Simulation summary

DFT (LDA) run on V2In [Cmcm, #63] finished: lowest optical phonon at the zone centre (negative if imaginary) = 76.78 cm⁻¹
DFT-PBEsol run on Sr2NiH4 [I4/mmm, #139] finished: lowest optical phonon at the zone centre (negative if imaginary) = 98.78 cm⁻¹
rVV10 run on Mn5In2Al [I4/mmm, #139] finished: lowest optical phonon at the zone centre (negative if imaginary) = 106.0 cm⁻¹
MACE-MPA-0+D3(BJ) (machine-learned potential) run on C12H24MnN6O2S4 [P2_1/c, #14], 2 GPa finished: lowest optical phonon at the zone centre (negative if imaginary) = 26.79 cm⁻¹
rVV10 run on C6H3I3 [P2_12_12_1, #19], 1.5 GPa finished: lowest optical phonon at the zone centre (negative if imaginary) = 25.96 cm⁻¹
PET-OMat-S (machine-learned potential) run on CrPt5 [P4/mmm] finished: lowest optical phonon at the zone centre (negative if imaginary) = 49.51 cm⁻¹
PET-OMat-S (machine-learned potential) run on Mn2Ru3Zn [P-3m1, #164] finished: lowest optical phonon at the zone centre (negative if imaginary) = 82.17 cm⁻¹
DFT-r2SCAN run on Rb2KNbO4 [I-42m, #121] finished: lowest optical phonon at the zone centre (negative if imaginary) = 54.84 cm⁻¹
DFT-PBEsol run on In2Ga2NSb3 [R-3m, #166] finished: lowest optical phonon at the zone centre (negative if imaginary) = 39.34 cm⁻¹
MACE-MPA-0 (machine-learned potential) run on Fe4Ir8In3Ga [Pm-3m] finished: lowest optical phonon at the zone centre (negative if imaginary) = 53.19 cm⁻¹
SevenNet-0 (machine-learned potential) run on Cd7BeSeTe7 [R3m] finished: lowest optical phonon at the zone centre (negative if imaginary) = 13.38 cm⁻¹
DFT-PBEsol run on KBiHfTiO6 [F-43m, #216] finished: lowest optical phonon at the zone centre (negative if imaginary) = -263.4 cm⁻¹